FeZrTaO6 (P42nm) / spin-polarised G₀W₀@r²SCAN / energy of the lowest unoccupied d state above the CBM (G0W0 from r2SCAN) 0.00 eV